At the DFT (r2SCAN) level, Sr7In3N2 in Cmmm shows a mass density of 4.55 g/cc, an E_hull (compound itself excluded from the hull) of 19 meV atom⁻¹, a cohesive energy of 3.08 eV per atom and an electronic density of states at the Fermi level N(E_F) of 0.50 per eV per atom. According to r2SCANh, Ag8Zn16Po(BO4)7(BO3) in Cm (no spin) has a mass density of 6.53 g/cc. According to r2SCANh, Ba8N8O16Ta7W in P4mm, #99 has a mass density of 8.57 g/cc and an E_hull (compound itself excluded from the hull) of 54 meV atom⁻¹. At the optB86b-vdW level, 1T-titanium(IV) sulfide shows a mass density of 3.29 g/cc, an E_hull (compound itself excluded from the hull) of -18 meV atom⁻¹ and an electronic density of states at the Fermi level N(E_F) of 0.13 per eV per atom. When TiS2 (P-3m1) is measured, the density is 3.22 g/cm³ (293 K). According to r2SCAN+rVV10, aluminium monotelluride (AlTe) in P6_3/mmc, #194 (no spin) has a mass density of 4.09 g/cc and a cohesive energy of 3.56 eV per atom. At the DFT (r2SCAN) level, VFe64Si63 in Pm-3m shows a mass density of 6.89 g/cc, an E_hull (compound itself excluded from the hull) of 8 meV atom⁻¹, a cohesive energy of 4.94 eV per atom and an electronic density of states at the Fermi level N(E_F) of 0.21 per eV per atom. At the rev-vdW-DF2 level, LaSbOSe2 in P4/nmm shows a mass density of 5.99 g/cc and an E_hull (compound itself excluded from the hull) of -8 meV atom⁻¹. According to r2SCAN+rVV10, MgP3Rh6Si in P-6m2, #187 has a mass density of 8.43 g/cc, an E_hull (compound itself excluded from the hull) of -10 meV atom⁻¹, a cohesive energy of 5.60 eV per atom and an electronic density of states at the Fermi level N(E_F) of 0.41 per eV per atom. At the DFT (r2SCAN) level, AlMn5Ti6 in Immm, #71 shows a mass density of 5.60 g/cc, an E_hull (compound itself excluded from the hull) of 44 meV atom⁻¹, a cohesive energy of 4.15 eV per atom and an electronic density of states at the Fermi level N(E_F) of 0.96 per eV per atom. According to rev-vdW-DF2, SrTe2 in I4/mcm has a mass density of 5.53 g/cc and an E_hull (compound itself excluded from the hull) of 22 meV atom⁻¹. According to r2SCAN+U, CoMg30MnO32 in P4/mmm, #123 has a mass density of 3.75 g/cc and an E_hull (compound itself excluded from the hull) of 4 meV atom⁻¹. At the r2SCAN+rVV10 level, Pd3SbSn2 in Pnma, #62 shows a mass density of 9.43 g/cc, an E_hull (compound itself excluded from the hull) of 4 meV atom⁻¹, a cohesive energy of 4.34 eV per atom and an electronic density of states at the Fermi level N(E_F) of 0.36 per eV per atom. At the DFT (r2SCAN) level, Li2ZnSiS4 in I-4 shows a mass density of 2.53 g/cc, an E_hull (compound itself excluded from the hull) of -24 meV atom⁻¹ and a cohesive energy of 3.81 eV per atom. According to DFT (r2SCAN), Rh2Te3 in R-3c, #167 has a mass density of 8.43 g/cc, an E_hull (compound itself excluded from the hull) of 11 meV atom⁻¹, a cohesive energy of 3.97 eV per atom and an electronic density of states at the Fermi level N(E_F) of 0.30 per eV per atom. At the DFT (r2SCAN) level, AlSb in F-43m shows a mass density of 4.19 g/cc, an E_hull (compound itself excluded from the hull) of -270 meV atom⁻¹ and a cohesive energy of 3.34 eV per atom. Experimentally, AlSb (F-43m) has a density of 4.26 g/cm³ (cubic, 298 K) and a cohesive energy of 694 kJ/mol (zincblende, 298 K, atomization enthalpy from thermochemical data). At the DFT-PBEsol level, WC-type ruthenium monoboride shows a mass density of 9.37 g/cc, an E_hull (compound itself excluded from the hull) of -54 meV atom⁻¹ and an electronic density of states at the Fermi level N(E_F) of 0.26 per eV per atom. At the DFT (r2SCAN) level, Nb2Zn17 in R-3m shows a mass density of 7.95 g/cc, a cohesive energy of 2.00 eV per atom and an electronic density of states at the Fermi level N(E_F) of 0.239 per eV per atom. According to DFT (r2SCAN), CaPbAl4O8 in P21 has a mass density of 4.24 g/cc, an E_hull (compound itself excluded from the hull) of 32 meV atom⁻¹ and a cohesive energy of 6.00 eV per atom. According to DFT (r2SCAN), As2CaP in P-1, #2 has a mass density of 4.09 g/cc, an E_hull (compound itself excluded from the hull) of 5 meV atom⁻¹ and a cohesive energy of 3.50 eV per atom. At the DFT (r2SCAN) level, scandium (Sc) in Fm-3m, #225 shows a mass density of 2.93 g/cc, a cohesive energy of 3.96 eV per atom and an electronic density of states at the Fermi level N(E_F) of 0.969 per eV per atom. As measured, Sc (P63/mmc) has a cohesive energy of 88 kcal/mol, or 3.82 eV per atom (300 K, heat of atomization). As measured, Sc (hexagonal, P63/mmc) has a density of 2.99 g/cm³ (298 K). According to DFT (r2SCAN), GeHgS4Zn in I-4, #82 has a mass density of 4.94 g/cc, an E_hull (compound itself excluded from the hull) of 12 meV atom⁻¹ and a cohesive energy of 3.01 eV per atom. According to DFT (r2SCAN), lead(II) sulfite (PbSO3) in Pnma, #62 has a mass density of 6.43 g/cc, an E_hull (compound itself excluded from the hull) of 95 meV atom⁻¹ and a cohesive energy of 4.23 eV per atom. Measurements on PbSO3 (Pnma) find a density of 6.468 g/cm³. At the DFT (r2SCAN) level, Fe3CoB4 in Pm shows a mass density of 7.03 g/cc, an E_hull (compound itself excluded from the hull) of 30 meV atom⁻¹, a cohesive energy of 5.68 eV per atom and an electronic density of states at the Fermi level N(E_F) of 0.41 per eV per atom. At the r2SCAN+U level, NdMnO4 in I41/amd shows a mass density of 5.10 g/cc and an E_hull (compound itself excluded from the hull) of 59 meV atom⁻¹.